1. MgO, Ga substitutional on Mg neighboring interstitial H, in the q = -2 charge state: r²SCAN (remark: such values missed their lab check, which had only other elements; the frozen core may make Mg's shifts 10 to 20% too large) initial-state chemical shift of the Mg 2p binding energy with respect to the defect-free host, averaged over 3 atoms located 2.2 Å from the center of the defect -0.53 eV, initial-state chemical shift of the Mg 2p binding energy with respect to the defect-free host, averaged over 4 atoms located 3.1 Å from the center of the defect -0.83 eV, initial-state shift in Mg 2p core-electron binding energy (ΔCEBE) from its perfect-crystal value, for a single atom 4.9 Å from the defect center -1.04 eV
2. interstitial H in amorphous In-Sn-Zn oxide (In:Sn:Zn = 1:1:1), 150-atom sample no. 2, Fermi level at the conduction band minimum, against ½H2: HSE06 (remark: a learned potential made the glass; the activation energy is too high, to judge by measurements on In-Ga-Zn oxides) E_f + Em (lowest formation energy, long-range migration barrier), q = +1 -0.13 eV
3. 3C-SiC (F-43m), Fe on Si's site, 3C polytype, charge -1, spin 5/2, about Td symmetry, nucleus: Si with 4 C at 1.88 to 1.89 Å, 4.35 Å from the atom with the most spin, mean of 6 alike: HSE06 (remark: the isotropic part lacks core polarization) ²⁹Si isotropic hyperfine coupling constant -0.17 MHz, b(²⁹Si) (A∥ = a + 2b) -0.18 MHz
4. dissociation of adsorbed SiH2I2 into SiH2I* and I* on Si-terminated WSi2(112) (tetragonal phase) bearing 4.0 N(CH3)2 per nm², simulation cell of 1.24 nm² in the surface plane: optB88-vdW//rev-vdW-DF2 (remark: the same calculation in rev-vdW-DF2 missed its lab check on clean surfaces' barriers; the barrier may be too high, as the path starts above the reactants' lowest state; the saddle has no imaginary mode on a rigid slab; the layer rearranges into a higher form than its reference, and a lower one may exist; it binds differently on the clean surface) change in transition-state energy from the clean surface, with both energies relative to the gas 0.80 eV
5. a-In–Ga–Zn–O with cation ratio In:Ga:Zn = 1:2:1, O atom (neighbours Ga at 1.82 Å (which has 4 O), Ga at 1.86 Å (4 O), In at 2.18 Å (5 O)), non-defective cell, melt-quench realization 5: LAK ΔSCF on r²SCAN geometries (remark: not checked against measurements; a learned potential made the glass) ΔBE(O 1s) relative to the O mean in the defect-free film 0.50 eV
6. TiB2 (P6/mmm), Nb migration by the vacancy mechanism, on Ti's site, paired with a vacancy of Ti: PBEsol on r²SCAN geometries (remark: not checked against measurements; may not be converged with the cell's size) solute–vacancy binding energy (positive = attractive) 0.26 eV
7. β-Si3N4(10-10) with 4.5 NH2 and 4.5 NH per nm², surface N atom (bonded to 2 H and Si, and to Al of the adsorbate; donating 2 H bonds to N; 0.1 Å above the adsorbate-free surface's top heavy atom) beside intact adsorbed AlMe2Cl, coverage 0.76 per nm²: r²SCAN ΔSCF on r²SCAN+rVV10 geometries (remark: its lab check passed, but had no case like this) N 1s core ionization energy (relative to the vacuum level of the surface with no adsorbate, calibrated using one experimental peak) 403.05 eV, N 1s chemical shift referenced to the substrate's own N 1s line 1.70 eV, initial-state contribution to the N 1s core-level shift relative to the substrate peak 1.05 eV, ΔBE_final(N 1s) vs. substrate peak 0.65 eV
8. monolayer of SnS-type PbGeSe2 whose upper sublayer holds Ge and Se and whose lower sublayer holds Pb and Se, polar displacement along the zigzag axis, polar-form lattice: LDA (remark: not checked against measurements) total-energy difference E − E(polar) 46.89 meV per 4-atom cell
9. one N atom on free-standing monolayer 1H-WS2 lacking two S atoms, one from each face and as near each other as possible, translocation transition state: HSE06-D3(BJ) on r²SCAN+rVV10 geometries (remark: bonds of the sheet break open) total spin magnetic moment 1 μB, computed HOMO–LUMO gap at the Γ point in a periodic sheet of 79 atoms 0.81 eV
10. the transition state of the gas-phase abstraction Rh(MeCp)(chd) + O → Rh(cyclo[CH2CHCHCHCHCH])(MeCp) + OH, triplet path; chd: 1,3-cyclohexadiene: ωB97X-D3(BJ) C-H distance (breaking bond) 1.27 angstrom, Mayer bond order of the breaking C–H bond 0.60, length of the forming O–H bond 1.28 angstrom, Mayer bond order of the forming O-H bond 0.39
11. α-quartz SiO2, N substitutional on O neighboring interstitial Li, spin magnetic moments of 1 and 0 μB in charge states -1 and -2, respectively, metastable in charge state -1: DD-r²SCAN (remark: one charge is never the lowest (negative U); the pair isn't bound at some charges; such values missed their lab check) Franck–Condon energy EFC in final charge state -1, from the ground-state geometry of initial charge state -2 2.34 eV, Franck–Condon energy EFC in final charge state -2, from the ground-state geometry of initial charge state -1 2.75 eV
12. Ge(GeH3)(SiH3)(OH)-GeH3 + H2O2 reaction in water (Ge-Ge bond oxidation, SiGe cluster model), oxidation in a single elementary step, 1 molar etchant, 3 more waters included explicitly: r²SCAN-D4/SMD//B3LYP-D4 (remark: this method missed its lab check) relative Gibbs energy of the pre-reactive complex (25 °C, separated reactants as zero) 17.2 kJ/mol, Gibbs energy of the transition state relative to the separated reactants (2 Ge-O bonds form, Ge-Ge breaks and O-O breaks, 25 °C) 108.9 kJ/mol, G(product complex) − G(separated reactants) at 25 °C -346.1 kJ/mol